Simulation summary

IrPdNi2Ge2 (P4mm) by r2SCAN → enthalpy of formation -0.31 eV atom⁻¹
SrBa5Se2Te4 (#12) by r2SCAN → enthalpy of formation -2.18 eV atom⁻¹
SnNiAuIn (#156) by HSE06 → enthalpy of formation -0.22 eV atom⁻¹
Tl4Pt2S2TeSe (Cm) by LDA (remark: doubtful: it includes the strain energy of another functional's geometry) → enthalpy of formation -0.30 eV atom⁻¹